DFT results

1. (11-20) IrRu surface (R-3m, #166), film 9.5 angstroms in thickness: PBEsol (remark: doubtful: it includes the strain energy of another functional's geometry) surface formation energy 3.41 J/m2
2. ordered Al0.75In0.25P (P-43m, #215): WC (remark: doubtful: it includes the strain energy of another functional's geometry) ΔH_mix relative to AlP (F-43m) and InP (F-43m) 8.099 meV atom⁻¹
3. T2-MgAl2C2 (P-3m1), neutral Al vacancy, 30-atom cell: PBEsol average outward breathing displacement of the defect's nearest neighbours 0.130 Å, largest atomic shift in the host crystal 0.227 Å
4. (10-10) CdPb2S2Se surface (P-3m1, #164), film 3.6 angstroms in thickness: PW91 EA 3.97 eV
5. (11-20) AlAs3GaIn surface (P3m1, #156), film 8.3 angstroms in thickness: PBE EA 3.93 eV
6. (11-20) ordered ZnS0.6Se0.4 surface (R3m, #160), film 5.9 angstroms in thickness: PBE ionisation energy 5.98 eV
7. CsHgI6PdRb (I-4m2, #119): PET-OMat-S (machine-learned potential) V/N 44.1 Å³ per atom
8. AlAsGaN (P3m1, #156): r²SCAN+rVV10 density of states N(E) averaged over approximately E_F ± 0.4 eV 0.114 states/eV per atom
9. Na2NbO6Ta (R3, #146): MACE-MPA-0+D3(BJ) (machine-learned potential) G_H 64.59 GPa, E_Hill 165.4 GPa, elastic stiffness c11 232.3 GPa, elastic stiffness c12 81.93 GPa, elastic stiffness c13 76.88 GPa, elastic stiffness c33 198.9 GPa
10. BaCaCl2F2 (P4mm, #99), sulfur at the chlorine position (13-fold site), dopant: S, 25%: PBE M_tot per cell 1 μ_B, maximum local spin moment 0.374 μ_B
11. HgK4P2 (R-3m, #166): PBEsol calculated direct band gap 1.068 eV
12. Si, neutral interstitial oxygen atom, 32 atoms per supercell, pure elements as reference: PBEsol (remark: doubtful) formation energy -2.57 eV